Computed values

HCHO_ads → HCO_ads + H_ads on silicon-terminated tetragonal MoSi2(112)
functional: optB88-vdW//rev-vdW-DF2
remark: the same calculation in rev-vdW-DF2 missed its lab check
E_TS − E_IS, with the adsorbed reactant as initial state: 1.23 eV
E_a,app (from the gas-phase reactant): -0.59 eV

aqueous [Al(C2H6O2)(H2O)5]³⁺, octahedral, singlet, ligand bound by 1 alcohol OH, protonated at alcohol O and coordinated alcohol O; ligand, in any protonation state: ethylene glycol
functional: B3LYP-D4/C-PCM with no outer waters
r(O–H) for the most positive H: 0.972 Å
zero-point energy: 565.7 kJ/mol
Al coordination number: 6

Ru(0001), with a quarter layer of O in hcp hollows (2×2), S atom (in C6H5S; bonded to C, and to 2 Ru of the surface) of reacted PhSH (split into C6H5S (on O and Ru) and H (on Ru)), coverage 0.99 per nm²
functional: r²SCAN+rVV10
remark: other products may be lower
bond distance R(S–C): 1.79 Å
min. S-Ru bond length (to surface): 2.36 Å
longest adsorbate–surface S–Ru bond: 2.42 Å
height above the topmost non-hydrogen atom of the adsorbate-free surface: 0.8 Å

α-cristobalite SiO2(101) with 4.9 Q³ silanols/nm², O atom (in Cl3H2HfO2Y; bonded to 2 H and Y) of the adsorbed product of the step Y-O-H* + HfCl4 → Y-O-HfCl3* + HCl (earlier: YCp3 binds at O-H and loses Cp as CpH, then H2O replaces the grafted group's Cp with OH, releasing CpH (twice)), adsorbed at a surface density of 0.61 × 10¹⁴ per cm²
functional: HSE06 ΔSCF on r²SCAN+rVV10 geometries
remark: its lab check passed, but had no case like this; one OH had gained or lost an atom beforehand, which the equation doesn't show; the product may have lower forms
O 1s binding energy (referenced to the vacuum level of the adsorbate-free surface, calibrated to one measured line): 539.89 eV
O 1s CLS relative to the substrate component: 1.94 eV